Computed values

RbAgPuBr6 (space group P-31c) by r²SCAN+U -> principal EFG component V_zz at the Br site -12.2 ×10²¹ V/m², EFG asymmetry parameter η at the Br site 0.77, absolute value of the nuclear quadrupole coupling constant of bromine 91.0 MHz, Br NQR frequency ν_NQR (highest line) 49.8 MHz
BaV3O8 (space group P-1) by r²SCAN+U -> linear pressure coefficient of E_g -16.8 meV/GPa, theoretical volume deformation potential of the band gap a_V 0.82 eV, theoretical slope of the minimum direct gap vs. ln(V/V_0) 1.14 eV, logarithmic volume derivative of the magnetic moment 0.15, inverse volume compressibility 48.7 GPa